DFT results

RbK3Se2Br6Cl6 in No. 160 | r2SCAN+rVV10 (remark: doubtful: it includes the strain energy of another functional's geometry) | energy of mixing from K2SeBr3Cl3 and Rb2SeBr3Cl3 in the R-3m structure 0.367 meV/atom